{"formula": "(100) ZrRhPdAl surface", "sg": "I-4m2, tetragonal", "case": "8.3 Å film", "xc": "r²SCAN", "surface energy [J m⁻²]": 1.8}
{"formula": "MnCoPt2Ni2", "sg": "P2/m", "case": "(001) surface, 12.7 Å film", "xc": "LDA", "remark": "doubtful: it includes the strain energy of another functional's geometry", "surface energy [J m⁻²]": 1.8}
{"formula": "(110) Sc2CrF8 surface", "sg": "C2/m, monoclinic", "case": "5.1 Å film", "xc": "PBEsol", "surface energy [J m⁻²]": 0.5}
{"formula": "(101) Pd2Al surface", "sg": "I4/mmm, tetragonal", "case": "14.1 Å film", "xc": "PBEsol", "surface energy [J m⁻²]": 1.9}